Simulation summary

We ran MACE-MPA-0 (machine-learned potential) on a neutral vanadium vacancy (Vac<sub>V</sub>) in PtV<sub>3</sub>Zr<sub>2</sub> (space group P6<sub>3</sub>/mmc) (36 atoms per supercell, pure elements as reference) and found that its defect formation energy is 2.05 eV.
We ran DFT (LDA) on a neutral Zr vacancy (V<sub>Zr</sub>) (13-fold site) in In<sub>5</sub>Zn<sub>2</sub>Zr<sub>4</sub> (space group P2/m) (33 atoms per supercell, pure elements as reference) (remark: doubtful: it includes the strain energy of another functional's geometry) and found that its defect formation energy is 2.30 eV.
When a neutral N vacancy (V<sub>N</sub>) (site 3 of 3) in C<sub>2</sub>Hf<sub>2</sub>N<sub>3</sub>Zr<sub>3</sub> (space group Cm) (30 atoms per supercell, pure elements as reference) is calculated with DFT (PBEsol), the defect formation energy is 3.09 eV.
When a neutral Ta vacancy (V<sub>Ta</sub>) (8-fold site) in IrTa<sub>8</sub> (space group I4/mmm) (Ta-rich limit, 27-atom supercell) is calculated with hybrid DFT (HSE06) (remark: doubtful: it includes the strain energy of another functional's geometry), the defect formation energy is 3.09 eV.